DFT results

Crystal & System & Method & Remark & TS energy vs. gas-phase reactant [eV] \\
\hline
MoOCl$_{4}$* → MoOCl$_{3}$* + Cl* on Mo(110) precovered with 5.3 O/nm² & in-plane cell area 1.12 nm² & RPBE//rev-vdW-DF2 & the layer rearranges into a higher form than its reference, and a lower one may exist; the top lies below the separated reactants or products & -2.56 \\